Computed values

* dimerized Ge(100) (2×1) fully covered by OH/H pairs, one per dimer, with the OH groups in line along one side of the row, adsorbed product of the step O-H* + AlMe2(OiPr) → O-AlMe(OiPr)* + CH4, coverage = 0.78/nm2: r2SCAN on r2SCAN+rVV10 geometries (remark: the product may have lower forms) E_vac(with adsorbate) − E_vac(without adsorbate) 0.03 eV
* fluorinated monoclinic HfO2(001), with 7.6 bridging F per nm², intact adsorbed H2O, coverage 0.95 per nm²: r2SCAN on r2SCAN+rVV10 geometries (remark: one of several forms of this termination; the surface is metastable, as it has a lower form) E_vac(with adsorbate) − E_vac(without adsorbate) -0.46 eV
* hydroxylated α-Al2O3(0001), with 15.3 bridging OH per nm², adsorbed product of the step O-H* + O-SiH3* → (O)2SiH2* + H2 (earlier: SiH3(NiPr2) binds at O-H and loses NiPr2 as HNiPr2), coverage 0.73 per nm²: r2SCAN on r2SCAN+rVV10 geometries (remark: the product may have lower forms) E_vac(with adsorbate) − E_vac(without adsorbate) 0.35 eV